compound & system & method & remark & result \\
\hline
an O vacancy with added S near the interface of amorphous SiO2 on amorphous InGaZnO4 & 6.4 Å into the amorphous InGaZnO4 from interface 1 & DFT-HSE06 & one site in one model; a metastable level; the glass itself may hold the carrier; this method missed its lab check & transition level above valence band of amorphous InGaZnO4 (+1/0) 0.84 eV \\
interstitial O near the interface of amorphous Al2O3 on amorphous InGaZnO4 & 4.1 Å into the amorphous InGaZnO4 from interface 2, bonded to 1 Ga + 1 O + 1 Zn at charge 0, bonded to 1 Al + 2 In + 1 Zn at charge -2 & TASK & one site in one model; a metastable level in HSE06; not converged with the cell's size; its depth differs with its charge; the same calculation in HSE06 missed its lab check & transition level above valence band of amorphous InGaZnO4 (0/-1) 0.44 eV \\